First-principles data

Task: estimate the r²SCAN result for ordered Sc0.5Ga0.5N [Pmc2_1, No. 26].
Answer: high-frequency dielectric constant 5.94